{"compound": "C16H11AgF2N3O2P", "space_group": "P-1", "method": "r2SCAN+rVV10", "mean atoms-in-molecules (AIM) charge on F [e]": -0.85}
{"compound": "Cr2Ni5Ir2", "space_group": "P-1", "method": "DFT (r2SCAN)", "mean atoms-in-molecules (AIM) charge on Cr [e]": 0.88, "mean atoms-in-molecules (AIM) charge on Ni [e]": -0.06, "mean atoms-in-molecules (AIM) charge on Ir [e]": -0.73}
{"compound": "orthorhombic Ac2Al3Si", "space_group": "Pmm2", "method": "DFT (r2SCAN)", "mean atoms-in-molecules (AIM) charge on Ac [e]": 1.50, "mean atoms-in-molecules (AIM) charge on Si [e]": -2.34}
{"compound": "monoclinic Ag3MoCl7", "space_group": "Cm", "method": "r2SCAN+U+rVV10", "mean atoms-in-molecules (AIM) charge on Ag [e]": 0.64, "mean atoms-in-molecules (AIM) charge on Mo [e]": 1.93, "mean atoms-in-molecules (AIM) charge on Cl [e]": -0.55}
{"compound": "orthorhombic WCoB", "space_group": "Pnma", "method": "DFT (r2SCAN)", "mean atoms-in-molecules (AIM) charge on W [e]": 1.00, "mean atoms-in-molecules (AIM) charge on Co [e]": -0.18, "mean atoms-in-molecules (AIM) charge on B [e]": -0.82}
{"compound": "PdGeBi", "space_group": "C2/m", "method": "DFT (r2SCAN)", "mean atoms-in-molecules (AIM) charge on Pd [e]": -0.58, "mean atoms-in-molecules (AIM) charge on Ge [e]": 0.25, "mean atoms-in-molecules (AIM) charge on Bi [e]": 0.33}
{"compound": "La8Sb3PTe4", "space_group": "R-3m", "method": "r2SCAN+rVV10", "mean atoms-in-molecules (AIM) charge on La [e]": 1.57, "mean atoms-in-molecules (AIM) charge on Sb [e]": -1.70, "mean atoms-in-molecules (AIM) charge on P [e]": -1.90, "mean atoms-in-molecules (AIM) charge on Te [e]": -1.38}
{"compound": "Ag2PoSe3", "space_group": "C2/c", "method": "r2SCAN+rVV10", "mean atoms-in-molecules (AIM) charge on Ag [e]": 0.39, "mean atoms-in-molecules (AIM) charge on Po [e]": 1.00, "mean atoms-in-molecules (AIM) charge on Se [e]": -0.60}
{"compound": "lacunar spinel GeV4S8", "method": "DFT (r2SCAN)", "mean atoms-in-molecules (AIM) charge on Ge [e]": 1.36, "mean atoms-in-molecules (AIM) charge on V [e]": 1.48, "mean atoms-in-molecules (AIM) charge on S [e]": -0.91}
{"compound": "trigonal Ag2ScTi2S6", "space_group": "P-31m", "method": "DFT (r2SCAN)", "mean atoms-in-molecules (AIM) charge on Ag [e]": 0.55, "mean atoms-in-molecules (AIM) charge on Sc [e]": 1.82, "mean atoms-in-molecules (AIM) charge on Ti [e]": 1.81, "mean atoms-in-molecules (AIM) charge on S [e]": -1.09}
{"compound": "hexagonal LaZnSn", "space_group": "P6_3/mmc", "method": "DFT (r2SCAN)", "mean atoms-in-molecules (AIM) charge on La [e]": 1.46, "mean atoms-in-molecules (AIM) charge on Zn [e]": -0.45, "mean atoms-in-molecules (AIM) charge on Sn [e]": -1.01}
{"compound": "rhombohedral As2Se2S", "space_group": "R3m", "method": "r2SCAN+rVV10", "mean atoms-in-molecules (AIM) charge on As [e]": 0.70, "mean atoms-in-molecules (AIM) charge on Se [e]": -0.42, "mean atoms-in-molecules (AIM) charge on S [e]": -0.56}
{"compound": "TiRuGe", "space_group": "Ima2", "method": "DFT (r2SCAN)", "mean atoms-in-molecules (AIM) charge on Ti [e]": 1.45, "mean atoms-in-molecules (AIM) charge on Ru [e]": -0.80, "mean atoms-in-molecules (AIM) charge on Ge [e]": -0.65}
{"compound": "tetragonal CaNiGe2Si", "space_group": "I4mm", "method": "DFT (r2SCAN)", "mean atoms-in-molecules (AIM) charge on Ca [e]": 1.40, "mean atoms-in-molecules (AIM) charge on Ni [e]": -0.57, "mean atoms-in-molecules (AIM) charge on Ge [e]": -0.27, "mean atoms-in-molecules (AIM) charge on Si [e]": -0.30}
{"compound": "mimetite (Pb5(AsO4)3Cl)", "method": "DFT (r2SCAN)", "mean atoms-in-molecules (AIM) charge on Pb [e]": 1.49, "mean atoms-in-molecules (AIM) charge on As [e]": 2.77, "mean atoms-in-molecules (AIM) charge on O [e]": -1.25, "mean atoms-in-molecules (AIM) charge on Cl [e]": -0.74}
{"compound": "monoclinic KPbSnCl5", "space_group": "C2/c", "method": "r2SCAN+rVV10", "mean atoms-in-molecules (AIM) charge on K [e]": 0.88, "mean atoms-in-molecules (AIM) charge on Pb [e]": 1.32, "mean atoms-in-molecules (AIM) charge on Sn [e]": 1.30, "mean atoms-in-molecules (AIM) charge on Cl [e]": -0.70}